First-principles data

compound; space group; case; functional; ionisation energy [eV]
Cd2 S4 Se1 Zn3 (11-20) surface; R3m, #160; 7.9 Å film; DFT-PBEsol; 5.9